r²SCAN+rVV10 predicts that a surface Ge atom (bonded to 3 Ge, and to Zn of the adsorbate; 0.1 Å above the adsorbate-free surface's top heavy atom) beside the adsorbed product of the step Ge-H* + ZnEt2 → Ge-ZnEt* + C2H6 on H-terminated Ge(100)-(2×1) (one H per dimer atom) (adsorbed at a surface density of 0.78 × 10¹⁴ per cm²) (remark: the product may have lower forms) has a shortest bond length Ge-Ge of 2.46 Å, a longest bond length Ge-Ge of 2.51 Å and a bond length Ge-Zn (to the adsorbate) of 2.36 Å.